{"compound": "strontium tungsten germanide (SrW5Ge3)", "space_group": "C2/c", "method": "r2SCAN meta-GGA", "density [g/cm^3]": 11.35, "formation energy with respect to competing phases [meV per atom]": 86, "E_coh per atom [eV/atom]": 6.02, "DOS at the Fermi level [per eV per atom]": 0.30}
{"compound": "Cu3MgSi4O12", "space_group": "Pmna", "method": "r²SCAN+U", "formation enthalpy [eV/atom]": -2.38}
{"compound": "wakefieldite (yttrium orthovanadate)", "method": "HSE06 hybrid DFT", "calculated minimum direct energy gap [eV]": 4.49, "experiment": "band gap 3.8 eV"}
{"compound": "cobalt phosphoselenide", "space_group": "Pmn21", "method": "r2SCAN meta-GGA", "volume per atom [Å³ per atom]": 14.9}
{"compound": "Y-Cr-Sn compound Y2Cr3Sn5", "space_group": "Imma", "method": "r2SCAN meta-GGA", "magnetization M [μ_B/atom]": 0.00}
{"compound": "Ag2IrGa", "space_group": "Fm-3m", "method": "r2SCAN meta-GGA", "volume per atom [Å³ per atom]": 15.8}
{"compound": "(10-1) lithium aluminum hydride surface", "space_group": "P21/c", "method": "r2SCAN meta-GGA", "surface formation energy [J m-2]": 0.50}
{"compound": "Fe2GeO5", "space_group": "Pbam", "method": "r²SCAN+U", "μ₀M (noncollinearity allowed) [T]": 0.00, "net magnetization per magnetic atom after relaxation of the spin directions [μ_B]": 0.00}